Simulation summary

r²SCAN on HSE06 geometries gives the nitrogen–vacancy complex (NC–VSi) in beta-silicon carbide (3C polytype, charge 0, spin 3/2, about C3v symmetry, nucleus: N with 3 Si at 1.78 Å, part of the defect, 3.45 Å from the atom with the most spin) (remark: a state with opposed spins is lower; not HSE06's ground state) a CQ(¹⁴N) of -2.08 MHz and a net spin within the atom's Voronoi cell of 0.070 electrons.
DFT-r2SCAN predicts that a free-standing (110) slab, 0.99 nm thick, of copper dialuminide (CuAl2) in I4/mcm (9-layer slab, Al-terminated on both sides, outermost Al–Al interlayer spacing 1.35 Å before relaxation, ordered N adlayer on the top surface at 4.9 atoms/nm²) has a vertical distance of nitrogen above the slab's uppermost atom of -0.050 angstrom and a minimum distance between adsorbed N and its nearest Al neighbor of 1.81 angstrom.
RPBE ΔSCF on r²SCAN+rVV10 geometries predicts that an N atom (bonded to 2 C and Si, and to Mo of the surface) of intact adsorbed SiMe3(NMe2) on pristine molybdenum (110) substrate (adsorbed at a surface density of 0.89 × 10¹⁴ per cm²) (remark: its lab check passed, but had no case like this; at best metastable, as a reacted form is lower) has a N 1s BE (vs. EF, one-point calibration to experiment) of 399.66 eV.
B2GP-PLYP-D3(BJ)//ωB97X-D3(BJ) gives gaseous IrMeF3 (name: trifluoro(methyl)iridium) (remark: a ground state's spin is unsure) an electronic energy of the doublet relative to the quartet of 0.01 eV.
r²SCAN with HSE06 band edges gives an arsenic-on-germanium substitution (AsGe) in zinc-blende Ge0.5Si0.5 (best-case growth conditions for incorporation, μ_As = -0.24 eV and μ_Ge = 0 eV with the elemental standard states as zero) (remark: the defect may not keep this charge in a larger cell; not checked against measurements) a formation energy at the VBM for charge state -1 of 2.76 eV.
rev-vdW-DF2 predicts that a bilayer of H-MoSTe (Te-Mo-S from the bottom) on WSe2 sliding from AbA BcB to AbA CaC stacking (bottom-up stacking notation, uppercase anions, strained into a commensurate 1×1 cell) (remark: not checked against measurements) has a cell parameter a of 3.319 angstrom, an electrostatic potential step change (top − bottom, in vacuum) of 76.2 mV and a switchable P_2D (half the absolute change in vertical dipole per area) of 0.337 pC/m.
DFT-r2SCAN predicts that an iridium-on-gallium substitution (IrGa) in IGZO (InGaZnO4) in P2/m (cation-ordered cell, M = 0 μB at charge +2, M = 1 μB at charge +1) (remark: a lower electronic state was found; such barriers missed their lab check, and real ones can be far lower) has a Marcus barrier for electron capture in charge state +2 of 0.01 eV, a classical h⁺ capture barrier (CCD curve crossing, q_initial = +1) of 0.04 eV and a hole capture barrier from Marcus theory (initial charge state +1) of 0.05 eV.
rev-vdW-DF2 gives an ordered monolayer of the thiol C12H10S (R-SH → RS* + H*, R = biphenyl-4-yl, H* on a surface anion) on pristine (001) facet of monoclinic-phase WO3 (3.69 molecules per square nanometre, with 2 in the computational cell) (remark: protons moved, so the layer isn't quite the equation's product) a mean count of surface attachment bonds of 1 per molecule and a mean bond length between adsorbate S and surface W of 2.86 angstrom.
HSE06-D3(BJ)//r²SCAN+rVV10 predicts that the reaction Ru(tmm)(CO)3 → Ru(tmm)(CO)2* + CO (Ru(tmm)(CO)3 = tricarbonyl(trimethylenemethane)ruthenium) at a full inhibitor layer of 3-hexyne (bound by hexyne + H* → C6H11*; 2.7 per nm²), less one molecule per cell, on model native oxide of Mo: a-MoO3, 4.1 OH nm⁻² (1.46 nm² supercell) (remark: not checked against measurements; an unconfirmed saddle; one patch of a glass that a learned potential made) has a transition-state energy relative to the separated reactants of 1.25 eV, an activation barrier from the adsorbed state of 2.06 eV and a transition-state energy difference between the inhibited and uninhibited surfaces (inhibited − uninhibited, each at its best site) of -0.07 eV.
DFT-r2SCAN predicts that an oxygen monovacancy (VO) in low quartz (silica) (net spin moment: 1 μB for charge +1, 0 μB for charge 0, metastable defect configuration for charge 0) (remark: one charge is never the lowest (negative U); this method missed its lab check) has an ε(+1/0) − Ev of 4.13 eV and an Ec − ε(+1/0) of 2.47 eV.
RPBE ΔSCF on r²SCAN+rVV10 geometries gives a surface Rh atom (bonded to 9 Rh, and to Se of the adsorbate; 0.1 Å above the adsorbate-free surface's top heavy atom) beside reacted H2Se (split into Se (on Rh) and 2 × H (on Rh)) on bare Rh(111) (coverage 1.01 per nm²) (remark: its lab check passed, but had no case like this; other products may be lower) a Rh 3d5/2 BE (vs. EF, one-point calibration to experiment) of 307.07 eV and a ΔBE(Rh 3d5/2) vs. the substrate peak of -0.15 eV.
r²SCAN on r²SCAN+rVV10 geometries predicts that intact adsorbed CH3F on amorphous Al2O3 with 7.2 OH per nm² (coverage 0.90 per nm²) (remark: one small patch, and a learned potential made the glass; the surface is metastable, as it has a lower form) has a vacuum-level shift upon adsorption (vs. the adsorbate-free surface) of -0.51 eV.
r²SCAN on r²SCAN+rVV10 geometries gives an O atom (bonded to O, and to Si of the surface) of intact adsorbed O3 on a-Si3N4 with 4.3 NH2/nm² and 4.3 NH/nm² (adsorbed at a surface density of 0.86 × 10¹⁴ per cm²) (remark: one small patch, and a learned potential made the glass; the surface is metastable, as it has a lower form; at best metastable, as a reacted form is lower; less sure, as electrons probably drifted into a level that the hole pulls down) a net Bader charge of the core-ionized oxygen atom, core-hole charge included of -0.38 e and a change in adsorbate Bader electron population from the ground state to the core-hole state (overestimates electron transfer) of 0.35.
DFT (LDA) predicts that Ga- and F-doped o-ZrO2 (Pca2₁), Ga on 12.5% of cation sites and F on 6.25% of anion sites (mechanically free, single Zr28Ga4O60F4 SQS, monodomain, long axis as 1, polarization as 3, sign of P taken from the fluorite reference) (remark: not checked against measurements) has an elastic modulus C11 of 328 GPa, an elastic modulus C22 of 356 GPa, an elastic modulus C33 of 373 GPa, an elastic modulus C23 of 130 GPa, an elastic modulus C13 of 106 GPa and an elastic modulus C12 of 128 GPa.
DFT-PBEsol gives m-ZrO2 (space group P21/c) with substitutional Gd at 12.5% and Ce at 6.25% of cation sites plus charge-compensating vacancies at 3.12% of O sites (zero external stress, random alloy modelled by one Zr26Gd4Ce2O62 SQS) a mean static relative permittivity at constant strain of 21.3, a lowest principal low-frequency permittivity at constant strain, electronic plus ionic of 19.0, an intermediate principal low-frequency dielectric constant at constant strain, ionic plus electronic of 21.3 and a highest principal static relative permittivity at constant strain of 23.6.
ωB97M-V/SMD//B3LYP-D4 gives the aqueous reaction CH3C(O)OOH + GeHF(GeH3)2 → CH3COOH + GeF(OH)(GeH3)2 (undissociated molecules at 1 mol/L in pure water, no explicit solvent) (remark: checked against only a few measurements) a ΔG_rxn at 25 °C of -379.3 kJ/mol and a reaction electronic energy of -388.7 kJ/mol.
r²SCAN+rVV10 predicts that adsorbed SiCl4 on a hydroxylated wurtzite ZnO(10-10) slab with 3.0 terminal OH, 3.0 bridging OH and 3.0 H2O per square nanometre (associative (non-dissociative) adsorption at 0.75 nm⁻²) (remark: partly dissociated, with a bond stretched by over 18%; at best metastable, as a reacted form is lower in r2SCAN+rVV10; a bond of the surface opens) has an adsorbate charge state from Bader charge analysis (net charge, electron gain negative) of 0.12 e and a VL shift upon adsorption of 0.83 eV.
r²SCAN+rVV10 gives polar Pca2₁ Hf0.5Zr0.5O2 with cation-site fractions of 6.25% Y and 6.25% Ta (film orientation (001), -2% biaxial strain, Hf14Zr14Y2Ta2O64 simulation cell, one quasi-random structure) an average transverse effective charge Z*T of Y of 4.03 e, an average transverse effective charge Z*T of Hf of 5.26 e, an average transverse effective charge Z*T of Zr of 5.35 e, an average transverse effective charge Z*T of Ta of 6.24 e and an average transverse effective charge Z*T of O of -2.64 e.
DFT-HSE06 predicts that hafnium silicon telluride (HfSiTe) in P4/nmm (relaxed using the r2SCAN functional) (remark: without dispersion, so weakly bound layers or chains may lie too far apart) has an average carrier speed at the Fermi level of 8.86 ×10⁵ m/s.
rev-vdW-DF2 predicts that the reaction Ni(CH3CH(CH2)CH3)(tmeda)Cl* → Ni(CH3C(CH2)CH3)(tmeda)Cl* + H* on Al/Ni-terminated NiAl(110) (tmeda: tetramethylethylenediamine) (remark: this method missed its lab check) has an activation barrier relative to the adsorbed reactant of 1.29 eV.
scalar-relativistic MP2 gives an isolated neutral O–Mo atom pair (lowest-energy state found, zero impact parameter, as a function of c.m. collision energy) (remark: not checked against measurements) a classical turning point at 1000 eV of 0.437 angstrom.
r²SCAN + Landauer transport gives the asymmetric 77° grain boundary (3 -1 0)/(1 1 0) in δ-Ni2Si (remark: this method missed its lab check on pure metals' clean boundaries; may depend on the cell's size; may not be converged) an areal resistance of 1.45 fΩ m², a mean probability of electron backscattering into the (3 -1 0) grain for incidence from that grain of 48.2 %, a mean probability of electron backscattering into the (1 1 0) grain for incidence from that grain of 50.4 % and a conductance per area from the Landauer formula of 0.3397 ×10¹⁵ S/m².
transition-state theory with Eckart tunneling on ωB97M-V//ωB97X-D3(BJ) gives the gas-phase reaction Ru(C2H5)Cp(CO) + Si(OH)(OSiH3)3 → RuH(OSi(OSiH3)3)(C2H5)Cp(CO) (second reactant: a molecular model of a lone silanol; surface modeled: silica) (remark: not checked against measurements) a log₁₀ of the second-order rate constant (cm³ molecule⁻¹ s⁻¹) in the infinite-pressure limit at 100 °C of -26.7, a log₁₀ of the second-order rate constant (cm³ molecule⁻¹ s⁻¹) in the infinite-pressure limit at 200 °C of -24.8, a log₁₀ of the second-order rate constant (cm³ molecule⁻¹ s⁻¹) in the infinite-pressure limit at 300 °C of -23.5 and a log₁₀ of the second-order rate constant (cm³ molecule⁻¹ s⁻¹) in the infinite-pressure limit at 400 °C of -22.6.
HSE06-D3//r²SCAN+rVV10 gives HBr on clean Si(100)-p(2×2) with buckled dimers (coverage 0.85 per nm², reacted: split into Br (on Si) and H (on Si), 1 Br-H bond opened) (remark: the same calculation in r2SCAN+rVV10 missed its lab check) a reactive adsorption energy from the gas (negative if exothermic) of -2.98 eV.